Simulation summary

## H_i near a-SiO<sub>2</sub> on β-Ga<sub>2</sub>O<sub>3</sub>(010), 0.0 Å into the β-Ga2O3 from interface 2, bonded to 1 O at charge +1, bonded to 1 Ga at charge -1
TASK results
remark: one site in one model; shallow levels aren't counted
stable charge state at E<sub>F</sub> = VBM of β-Ga<sub>2</sub>O<sub>3</sub>: 1 e
stable charge with the Fermi level at the CBM of β-Ga<sub>2</sub>O<sub>3</sub>: -1 e

## alpha-quartz SiO<sub>2</sub>, zirconium atom occupying a silicon lattice site paired with an arsenic atom occupying a silicon lattice site, in its lowest form at each charge
r2SCAN meta-GGA results
remark: not checked against measurements
lowest principal elastic dipole moment at charge +1 and E<sub>F</sub> = E<sub>v</sub> (positive sign: defect expands the lattice): -1.9 eV
intermediate principal value of the elastic dipole tensor (positive = expansive) for charge state +1, Fermi level at the VBM: 4.8 eV
elastic dipole tensor, max. principal value (q = +1, E<sub>F</sub> at VBM, > 0 for expansion): 9.5 eV

## Cl_Co at the CSL interface between B20-type CoSi(001) and bcc Ta(110), one solute atom per 1.15 nm², matched at 6:15 surface cells, rotated by 1°, Ta strained by 2.7% and -3.2%
GGA-PBEsol results
remark: the same calculation in r2SCAN missed its lab check; an idealized interface, with no sites tried inside the Ta; the interface was relaxed in a higher electronic state; the conductor would break within itself first
Rice-Wang change in work of separation per solute atom, solute on the CoSi fracture surface (negative if embrittling): -3.14 eV

## hexagonal La2O3 in P-3m1, Hf on La's site next to Y on La's site, charge 0, spin 1/2, about C1 symmetry, nucleus: O with 1 Y at 2.23 Å and 3 La at 2.34 to 2.59 Å, part of the defect, 4.9 Å from the atom with the most spin
r2SCAN on HSE06 geometries results
net unpaired spin inside the atomic Voronoi polyhedron: 0.003 electrons